[r2SCAN] interstitial Ga near the interface of amorphous Al2O3 on amorphous InGa3Zn2O8, 1.8 Å into the amorphous InGa3Zn2O8 from interface 1, bonded to 4 O at charge +3, bonded to 3 O + 1 Zn at charge +1, Fermi level at the VBM of amorphous InGa3Zn2O8, against α-Ga (remark: one site in one model; not converged with the cell's size; not checked against measurements): formation energy (q = +2) = -3.08 eV
[HISS] N vacancy with added H near the interface of Si3N4 on the polar faces of Al0.25Ga0.75N, a-Si3N4/Al0.25Ga0.75N(000-1) N-face, interface 2, 1.4 Å into the a-Si3N4 (remark: one site in one model; not checked against measurements): binding energy of H relative to a free H atom (positive if bound), charge state +1 before and after binding = 0.80 eV, binding energy of H relative to a free H atom (positive if bound), charge state 0 before and after binding = 3.75 eV, binding energy relative to an isolated H atom with the Fermi level at the conduction band minimum of Al0.25Ga0.75N (positive = bound) = 1.97 eV
[LAK on r2SCAN geometries] a-InGaZnO (In:Ga:Zn = 10:1:1), Ga atom (with a share of the trapped electrons; neighbours O at 1.84, 1.86 and 1.94 Å; nearest metal In at 2.76 Å; 1.69 Å from the defect) at an O vacancy (charge 0; the missing O was bonded to 2 In, 1 Ga and 1 Zn; nearest metals In at 1.4 Å, Ga at 1.7 Å, In at 2.5 Å, Zn at 2.6 Å and In at 3.5 Å) (remark: such values missed their lab check; a learned potential made the glass): gallium-71 quadrupolar coupling C_Q = 19.3 MHz, quadrupole asymmetry parameter η = 0.29
[PBE0-D3(BJ) on r2SCAN+rVV10 geometries] amorphous Y2O3, reaction Y-O + HCl → Y-Cl + H-O of one molecule with one Y-O bond, at one 2.32 Å bond picked for a low transition state, with the attacked Y bonded to 6 O, and the leaving O to 3 Y at angles of 96° and 131° to the bond (remark: a learned potential made the glass): calculated supercell bandgap at the Γ point prior to insertion of the molecule = 5.98 eV
[HSE06] ordered Hf0.5Zr0.5O2 [No. 7], La-W pair (La_Zr–W_Hf), polar orthorhombic phase, Hf and Zr in alternate (001) planes, charge -1, spin 1, about C1 symmetry, nucleus: O with 1 W at 2.10 Å, 2 Zr at 2.15 to 2.32 Å and 1 Hf at 2.21 Å, 2.1 Å from the atom with the most spin: oxygen-17 hyperfine interaction tensor eigenvalue closest to zero = 0.58 MHz, intermediate-magnitude principal value of the ¹⁷O hyperfine tensor = -1.93 MHz, largest-magnitude principal value of the ¹⁷O hyperfine tensor = 4.94 MHz, core-polarization contribution to the ¹⁷O isotropic hyperfine coupling constant = 1.20 MHz
[G0W0@ωB97X-D3(BJ)//ωB97X-D3(BJ)] gaseous BH(OMe)2, name: dimethoxyborane (remark: not checked against measurements): binding energy of occupied level 12 counted down from the HOMO, degenerate levels counted once = 23.0 eV, binding energy of occupied level 13 counted down from the HOMO, degenerate levels counted once = 31.4 eV, binding energy of occupied level 14 counted down from the HOMO, degenerate levels counted once = 32.3 eV
[rev-vdW-DF2] SiHCl3(ads) → SiHCl2(ads) + Cl(ads) on Si-terminated C54-TiSi2(111), Cl-precovered at 10.3 nm⁻², slab area 1.36 × 10⁻¹⁴ cm² per cell (remark: the layer has a lower arrangement that the search missed; the surface itself rearranges; counts from the reactant's rearranged layer; the top may be too high, as its layer is in a higher form than the reactant's; may include a further rebuilding of the surface): stretched Si-Cl bond length in the TS geometry (bond breaking) = 2.40 Å, abs(ν_imag) at the TS, rigid slab = 126 cm⁻¹, total net Bader charge of the adsorbed species in the TS geometry = -0.28 e, ZPE correction to the forward barrier = -0.02 eV
[RPBE] bcc iron, Pt on a lattice site (remark: this method missed its lab check): change in defect formation energy at -1.5% volumetric strain under hydrostatic deformation = 158 meV, change in defect formation energy at +1.5% volumetric strain under hydrostatic deformation = -152 meV, ΔEf at -2% biaxial strain in the (110) plane = 258 meV, ΔEf at +2% biaxial strain in the (110) plane = -210 meV, formation energy change ΔE_form (uniaxial stress ∥ [100], -1% strain) = 32 meV, formation energy change ΔE_form (uniaxial stress ∥ [100], +1% strain) = -31 meV
[r2SCAN on HSE06 geometries] baddeleyite-type hafnium oxide, interstitial Ir, charge 0, spin 1/2, about C1 symmetry, nucleus: Hf with 7 O at 2.09 to 2.27 Å and 1 Ir at 2.55 Å, 2.55 Å from the atom with the most spin (remark: this charge is never the stable one): N↑ − N↓ in the atom's Voronoi cell = 0.067 electrons
[HSE06-D3(BJ)//r2SCAN+rVV10 with a CCSD(T) cluster correction] α-SiO2 (cristobalite) (101) functionalized with 4.9 OCH3 groups per nm², etch step (*O)3Si(OCH3) + HF(g) + HF(g) → (*O)2SiF(OCH3) + *OH + HF(g) (HF breaking the Si-O back bond, with a second HF as the proton's relay), simulation box with 1.63 nm² in-plane area (remark: r2SCAN+rVV10 missed its lab check on barriers; a better way to the gas may need less): overall energy barrier (largest increase from any state to a subsequent one, including desorption) = 1.41 eV
[r2SCAN] periclase (magnesium oxide), B-B pair (B_Mg–B_Mg), charge -1, C2v symmetry, local vibrational mode: the 2nd highest of 5, shared by the defect's B and B: proportion of the vibrational mode's kinetic energy carried by one atom of the defect's boron pair = 0.34, mode kinetic energy fraction on the second of the defect's two B atoms = 0.33, mode kinetic energy fraction on O at 1.45 Å from the defect B atom (higher value of 2 such neighbors) = 0.14, fractional contribution to the mode's kinetic energy from the smaller contributor of 2 oxygen atoms 1.45 Å from the defect's boron = 0.13, angle of the mode eigenvector to a ⟨100⟩ axis at one of the defect's two boron atoms = 1 deg
[r2SCAN] amorphous In-Ga oxide (In:Ga = 2:1), In atom (bonded to 5 O; to 6 O without the defect; 2.69 Å from the defect) at interstitial H (charge -1; as H on metal; nearest metals In at 1.7 Å, In at 2.7 Å, In at 2.9 Å, In at 3.3 Å and In at 3.4 Å) (remark: not checked against measurements; a learned potential made the glass; usually not the lowest form at this charge; includes a lasting rearrangement of the glass; without the cell's charged background, about 0.2 eV higher per unit of positive charge; with the core hole its sign may differ): In 1s binding energy shift in the initial-state approximation, relative to the In mean in the pristine film = 0.31 eV, initial-state In 1s core-level shift (CLS) from the same atom's binding energy in the pristine structure = -0.06 eV